Calculated properties

With PBEsol, we obtain for a neutral Ge vacancy in Pd7Ge (#225) (periodic cell with 32 atoms) an electronic DOS in a window of about ±0.4 eV centered on the Fermi energy of 1.212 states/eV per atom.
With PBEsol, we obtain for Pb substituting for Ti (site 2 of 2) in Ti3In2Se6 (C2/m) (1 in 9) an electronic DOS in a window of about ±0.4 eV centered on the Fermi energy of 0.527 states/eV per atom.